| formula | space group | method | remark | energy of mixing from ZnS and ZnTe in the F-43m structure [meV/atom] |
|---|---|---|---|---|
| cubic ordered ZnTe0.75S0.25 | P-43m | optB88-vdW | - | 46.75 |
| tetragonal ordered ZnTe0.5S0.5 | P-4m2 | PBEsol+U | doubtful: it includes the strain energy of another functional's geometry | 62.40 |